Simulation summary

r2SCAN+rVV10 run on a free-standing (011) film of 8 cation layers cut from polar orthorhombic (Pca21) Hf0.5Zr0.5O2, polar axis c, Hf and Zr in alternate planes, at +1.5% biaxial strain, with 1 × (OH⁻ added on the positive face and H⁺ added on the negative face) per 39 Å² cell (remark: not checked against measurements) finished: in-plane stress σ along the 5.33 Å cell vector (bulk reference at the same strain, + tensile, − compressive) = 5.83 GPa, normal stress in the film plane at 90° to the 5.33 Å cell edge for bulk material under identical strain (compression negative) = 4.96 GPa, abs(σ_xy) of the bulk at equal strain (x ∥ 5.33 Å cell edge, xy = film plane) = 0.04 GPa, surface stress along the 5.33 Å cell edge (tensile positive) = -0.38 N/m, τ_⊥ (surface stress normal to the 5.33 Å cell edge, tension positive) = 3.81 N/m, unsigned shear surface stress along the cell's 5.33 Å side = 0.10 N/m